DFT results

Compound; Case; Method; Remark; Result
rearranged fluorinated monoclinic HfO2(-111) with surface F, after 2-for-1 replacement of oxygen by fluorine (3.1 O replaced per nm²); 1.31 nm² surface cell; r²SCAN+rVV10; a rebuilt layer, which a real surface needn't reach; "mean Bader charge (added F bonded to 2 Hf) -0.74 e; mean F-Hf bond length (added F bonded to 2 Hf) 2.088 Å"
α-cristobalite SiO2(101) with 4.9 F per nm², after adsorbing 4.9 HF per nm²; 1.63 nm² cell; r²SCAN+rVV10; a rebuilt layer, which a real surface needn't reach; "mean Bader charge (added F bonded to 1 Si) -0.87 e; mean F-Si bond length (added F bonded to 1 Si) 1.579 Å"